DFT results

r2SCAN with independent particles and HSE06's gap, at 440 nm predicts that Mg2ZnTe3 (space group Cc) (gap: HSE06, wavelength: 440, thickness: 500) has a refractive index at 440 nm, if that lies below the direct gap of 2.84 and a birefringence at 440 nm, if that lies below the direct gap of 0.031.